Simulation summary

vitreous GeS2, reaction Ge-S + HBr → Ge-Br + H-S of one molecule with one Ge-S bond, typical-bond average, N = 3 by r²SCAN on r²SCAN+rVV10 geometries (remark: barely checked against measurements; a learned potential made the glass; probably about 0.2 eV too low, to judge by coupled cluster on molecules) -> ETS (vs. free gas + empty glass) 1.15 eV, reaction barrier measured from the molecule's most stable state beside the bond 0.93 eV
amorphous La2Hf2O7, reaction La-O + NH3 → La-NH2 + H-O of one molecule with one La-O bond, at one 2.41 Å bond picked for a low transition state and for a low product, with the attacked La bonded to 6 O, and the leaving O to 1 Hf and 2 La at angles of 86° and 117° to the bond by r²SCAN+rVV10 (remark: barely checked against measurements; a learned potential made the glass; other bonds change too; probably about 0.2 eV too low, to judge by coupled cluster on molecules; the search is unsure in glasses with a metal; the energy may include a settling of the glass) -> ETS (vs. free gas + empty glass) 0.03 eV